rhombohedral Ba$_{2}$CaC$_{6}$O$_{6}$N$_{6}$ [R$\bar{3}$] by HSE06+D3 => net magnetization 0.00 Bohr magnetons per atom
orthorhombic La$_{2}$Ti$_{2}$O$_{7}$ [Cmc2$_{1}$] by r2SCAN+rVV10 => net magnetization 0.00 Bohr magnetons per atom
monoclinic AuSCl [P2$_{1}$/c] by HSE06+D3 => net magnetization 0.00 Bohr magnetons per atom
tetragonal SrRuO$_{4}$ [I4$_{1}$/a] by r2SCAN => net magnetization 0.00 Bohr magnetons per atom
triclinic Sr$_{5}$Ti$_{5}$O$_{13}$ [P$\bar{1}$] by r2SCAN => net magnetization 0.17 Bohr magnetons per atom
cubic ScZr$_{3}$N [Pm$\bar{3}$m] by r2SCAN => net magnetization 0.00 Bohr magnetons per atom
BiInSe3 [P21/m] by r2SCAN+rVV10 => net magnetization 0.00 Bohr magnetons per atom
rhombohedral SrMnF$_{6}$ [R$\bar{3}$] by r2SCAN+U (remark: the magnetic order is undecided) => net magnetization 0.38 Bohr magnetons per atom